AgAlSnTe4 (I-4), neutral Ag-on-Al antisite, 35-atom cell, from the pure elements; GGA-PBEsol (remark: doubtful); formation energy 1.74 eV
Ga3PtMg3Ge2 (No. 189), (10-10) slab, film 17.5 angstroms in thickness; HSE06 hybrid DFT (remark: doubtful: it includes the strain energy of another functional's geometry); surface energy 0.81 J/m2
CuNi3Ti2 (No. 164); r2SCAN meta-GGA; volume 12.4 Å³/atom
Pd5Ni7, (100) film, about 12 Å thick ({10-12} on the underlying hexagonal axes); r2SCAN meta-GGA; net magnetic moment 0.64 μB/atom
AlLiK2P2 (No. 72), Na_Li defect, site fraction 1/4; DD-r2SCANH; calculated widest gap near the Fermi level 3.206 eV; calculated gap between filled and empty levels 3.206 eV
ULiN2 (No. 141), (001) slab, film 16.5 angstroms in thickness; PBEsol+D3(BJ); net magnetic moment 0.25 μB/atom
RhLiSe2 (No. 164), Ar_i^{0} defect, 36-site supercell; SCAN (remark: doubtful); refractive index at 589 nm 3.784; extinction coefficient at 193 nm 1.598
Ni3PtFeMn (No. 99); vdW-DF-cx (remark: doubtful: it includes the strain energy of another functional's geometry); formation energy 0.01 eV/atom
Ni2Cr (No. 139), (001) slab, film 5.3 angstroms in thickness; r2SCAN+rVV10; work function 4.41 eV
TiAl5 (C2/m); PBEsol+DMFT; largest lasting moment of a d shell in the paramagnet 0.328 μB; largest instantaneous moment of a d shell 1.701 μB; mass enhancement of the quasiparticles 1.169
PdRhIr (No. 164); PET-OMat-S (machine-learned potential) (remark: without LO-TO splitting); highest zone-center phonon frequency 222 cm-1
Al4SbP3 (No. 215); r2SCAN meta-GGA; birefringence (extraordinary less ordinary index) 0.000